MgZn3S2Se2 in R3m by evGW@r2SCAN => theoretical E_gap 3.31 eV
rock-salt MgSe by QSGW => theoretical E_gap 3.62 eV; vs experiment: MgSe (zinc blende, F-43m): band gap 4.05 eV (300 K)